r2SCAN ΔSCF on r2SCAN+rVV10 geometries predicts that a surface Hf atom (bonded to 5 O, and to F of the adsorbate; 0.8 Å below the adsorbate-free surface's top heavy atom) beside intact adsorbed XeF2 on bare monoclinic HfO2(001) (coverage 0.95 per nm²) (remark: its lab check passed, but had no case like this; the surface is metastable, as it has a lower form; its calibration, in a metal, may not carry over; at best metastable, as a reacted form is lower; less sure for a transition metal in a compound) has a binding energy Eb of the hafnium 4f7/2 level with respect to the vacuum level of the surface without adsorbates (calibrated to one measured line) of 22.28 eV.